r²SCAN run on trigonal Ba3 Ca1 Ir2 O9 [P3̄m1], (101̄0) slab, outermost layer half a plane of O, subsurface O finished: magnetic moment within the atomic spheres of the uppermost Ir atoms = 0.57 μB
r²SCAN run on tetragonal Cd1 Cu2 Gd2 [P4/mbm], (100) slab, outermost layer Gd, subsurface Cu finished: magnetic moment within the atomic spheres of the uppermost Gd atoms = 7.22 μB
r²SCAN run on orthorhombic B1 Co6 Ge2 [Amm2], (011) slab, outermost layer Co, subsurface Ge finished: magnetic moment within the atomic spheres of the uppermost Co atoms = 1.96 μB
r²SCAN run on cubic GaV₄Se₈, (110) slab, outermost layer Se, subsurface Se and V finished: magnetic moment within the atomic spheres of the uppermost V atoms = 0.53 μB